Computed values

* CaCu4In in F-43m, -1.5% uniaxial strain along [001]: HSE06 (remark: without LO-TO splitting) highest phonon wavenumber at q = 0 (without LO–TO splitting) 237 cm-1
* LaCuAs<sub>2</sub> in R-3m, with the lattice vectors of LaIrAs<sub>2</sub>: PBEsol average nearest-neighbor distance 2.649 Å, average Cu-site bond length (6 nearest neighbors) 2.545 Å